Computed values

Within HSE12s, Sn4CuNi (P4/mmm, No. 123) is found to have a calculated Eg of 0.00 eV.

GaAl4As3Bi2 (R3m) was studied in optPBE-vdW, where its calculated Eg equals 0.00 eV.

InGa2N2As (P3m1) (at 15 GPa) was studied in HSE06, where its calculated Eg equals 0.00 eV.

Within B1WC, BaSb2B2O7 (R32, No. 155) is found to have a calculated Eg of 3.45 eV.

Within HSE06, Ga2Sb (P6_3/mmc, No. 194) (+2.4% strain applied along the [0001] axis) is found to have a calculated Eg of 0.00 eV.

Within AM05, Al5Ir (Pmmm, No. 47) is found to have a calculated Eg of 0.00 eV.

Ga3Pd2Ca (P6/mmm, No. 191) was studied in HSE06, where its calculated Eg equals 0.00 eV.

Measurements on InP (F-43m) find a band gap of 1.35 eV (sphalerite, at Γ). zinc-blende InP (F-43m) was studied in PBE0-1/3, where its calculated Eg equals 2.53 eV.